Simulation summary

monoclinic strontium calcium tin sulfide (Sr3Ca2SnS6) [C2/m, #12]; DFT-r2SCAN; volumetric mass density 3.52 g/cm3; E_compound − E_competing phases 42 meV atom⁻¹; cohesive energy 4.64 eV per atom
tetragonal LaCu2Al2 intermetallic [I4/mmm, #139]; DFT-PBEsol; volumetric mass density 5.84 g/cm3; electronic DOS g(EF) 0.63 per eV per atom
monoclinic Zr5Tc intermetallic [C2/m, #12]; DFT-r2SCAN; volumetric mass density 7.13 g/cm3; E_compound − E_competing phases 35 meV atom⁻¹; cohesive energy 5.92 eV per atom; electronic DOS g(EF) 1.12 per eV per atom
TaH [P6222]; DFT-r2SCAN; volumetric mass density 14.63 g/cm3; cohesive energy 5.11 eV per atom; electronic DOS g(EF) 0.226 per eV per atom; vs measured: TaH (phase not stated): density = 15.1 g/cm³ (298 K)
tetragonal UBaNa2OS4 [P4/mmm, #123]; DFT-r2SCAN; volumetric mass density 4.42 g/cm3; E_compound − E_competing phases 157 meV atom⁻¹; cohesive energy 4.55 eV per atom
tetragonal Li3H3O2 [I4/mmm, #139]; rev-vdW-DF2; volumetric mass density 1.45 g/cm3
monoclinic lanthanum beryllium nitride (LaBeN2) [C2/m, #12]; DFT-r2SCAN; volumetric mass density 5.57 g/cm3
tetragonal lithium bismuth antimonide (LiBiSb2) [P4/mmm, #123]; DFT-PBEsol; volumetric mass density 7.34 g/cm3; electronic DOS g(EF) 0.43 per eV per atom
CaCl2-type CaBr2; r²SCAN+rVV10; volumetric mass density 3.45 g/cm3; E_compound − E_competing phases 6 meV atom⁻¹; cohesive energy 4.02 eV per atom; vs measured: density = 3.353 g/cm³ (given as specific gravity), cohesive energy = 3.813 eV per atom (298 K)
rhombohedral In4Ge5Se4Br2 [R-3m, #166]; r²SCAN+rVV10; volumetric mass density 5.19 g/cm3; E_compound − E_competing phases 60 meV atom⁻¹; cohesive energy 3.43 eV per atom
BaAu2H [P-6m2]; DFT-r2SCAN; volumetric mass density 9.97 g/cm3; cohesive energy 3.43 eV per atom; electronic DOS g(EF) 0.176 per eV per atom
tetragonal NaPo [P4/mmm, #123]; r²SCAN+rVV10; volumetric mass density 6.44 g/cm3; E_compound − E_competing phases 55 meV atom⁻¹; cohesive energy 2.46 eV per atom; electronic DOS g(EF) 0.35 per eV per atom